Simulation summary

| compound | symmetry | method | result |
|---|---|---|---|
| Zr2MnH6 | I4/mmm | r2SCAN | site magnetic moment (max.) 3.35 μ_B; μ<sub>0M</sub> 0.00 T; absolute value of the spin polarization at E<sub>F</sub> 0.0 %; min(E<sub>non</sub>-FM) − E<sub>FM</sub> -36.7 meV per magnetic atom |
| GdZnI5 | C2/m | r²SCAN+rVV10 | site magnetic moment (max.) 7.01 μ_B; μ<sub>0M</sub> 0.00 T; min(E<sub>non</sub>-FM) − E<sub>FM</sub> -1 meV per magnetic atom |